DFT results

Within r2SCAN+U, Cu1 F1 Mn1 O3 in #12 is found to have a Mn quadrupolar coupling constant CQ (absolute value) of 15.2 MHz, a highest pure quadrupole resonance frequency of manganese of 4.41 MHz, a principal EFG component Vzz at the F site of 14.9 ×10²¹ V/m² and a fluorine electric field gradient (EFG) asymmetry parameter of 0.34.
Within r2SCAN+rVV10, EuCl2·2H2O in #15 is found to have an O quadrupolar coupling constant CQ (absolute value) of 7.79 MHz, a highest pure quadrupole resonance frequency of oxygen of 2.10 MHz, a principal EFG component Vzz at the Cl site of 0.95 ×10²¹ V/m², a chlorine electric field gradient (EFG) asymmetry parameter of 0.65, a Cl quadrupolar coupling constant CQ (absolute value) of 1.88 MHz and a highest pure quadrupole resonance frequency of chlorine of 1.01 MHz.
Ge1 La2 Rh4 Sb3 in #115 was studied in r2SCAN, where its Ge quadrupolar coupling constant CQ (absolute value) equals 37.9 MHz and its highest pure quadrupole resonance frequency of germanium equals 6.32 MHz.
Co1 N3 Np1 Rb1 in #2 was studied in r2SCAN, where its Co quadrupolar coupling constant CQ (absolute value) equals 33.3 MHz and its highest pure quadrupole resonance frequency of cobalt equals 6.67 MHz.